DFT-HSE06 gives the complex formed by nitrogen replacing oxygen and the lanthanum vacancy in hexagonal lanthanum oxide (remark: N_O–v_La(+4) may not be converged; the host may rearrange around N_O(+7); N_O(+7) may not be converged; the host may rearrange around v_La(0)) a binding energy Eb (Fermi level at the host's own trapped hole's level, > 0 is attractive) of 3.59 eV.
DFT-HSE06 predicts that the complex formed by nitrogen replacing oxygen and silicon replacing aluminum in theta-alumina in No. 12 has a binding energy Eb (Fermi level at the valence band maximum, > 0 is attractive) of -1.49 eV, a binding energy Eb (Fermi level in the middle of the gap, > 0 is attractive) of 1.31 eV, a binding energy Eb (Fermi level at the conduction band minimum, > 0 is attractive) of 0.54 eV and a binding energy Eb (neutral pair from neutral constituents, > 0 is attractive) of 4.90 eV.
DFT-HSE06 predicts that F on O's site next to La on Hf's site in HfZrO4 in Pc (an ordered alloy) (remark: the host may rearrange around F_O–La_Hf(+2); the host may rearrange around La_Hf(+1)) has a binding energy Eb (F_O (q = +1) + La_Hf (q = +1) ⇌ (F_O–La_Hf) (q = +2), > 0 is attractive) of 0.09 eV.
DFT-r2SCAN predicts that the complex formed by beryllium replacing gallium and zinc replacing gallium in beta-gallium oxide in No. 12 has a binding energy Eb (Be_Ga (q = 0) + Zn_Ga (q = 0) ⇌ (Be_Ga–Zn_Ga) (q = 0), > 0 is attractive) of 0.28 eV, a binding energy Eb (Be_Ga (q = 0) + Zn_Ga (q = -1) ⇌ (Be_Ga–Zn_Ga) (q = -1), > 0 is attractive) of 0.28 eV and a binding energy Eb (Be_Ga (q = -1) + Zn_Ga (q = -1) ⇌ (Be_Ga–Zn_Ga) (q = -2), > 0 is attractive) of -0.33 eV.